First-principles data

HSE06 gives C₄MoSi₂Ti (space group P3m1, no. 156) a density of states within about 0.2 eV of the Fermi level of 0.136 states/eV per atom. PBEsol gives CdCuMg₃Si₂Zn₂ (space group Amm2, no. 38) a density of states within about 0.2 eV of the Fermi level of 0.317 states/eV per atom. r2SCAN predicts that W₂Zr (space group Fd3̄m, no. 227) has a density of states within about 0.2 eV of the Fermi level of 0.396 states/eV per atom, a shear modulus (Hill average) of 93.66 GPa, a Young's modulus (Hill average) of 246.6 GPa, an elastic constant C11 of 332.4 GPa, an elastic constant C12 of 170.0 GPa and an elastic constant C44 of 103.0 GPa. HSE06 predicts that PdNiSn2 (space group P21/m) (at 6 GPa) has a density of states within about 0.2 eV of the Fermi level of 0.216 states/eV per atom.